Simulation summary

Crystal; Method; VBM of BN relative to SrMg2Sb2 [eV]; CBM of BN relative to SrMg2Sb2 [eV]
P63/mmc BN(0001) on P-3m1 SrMg2Sb2(0001); r²SCAN+rVV10 with HSE06 band edges; -3.72; 0.506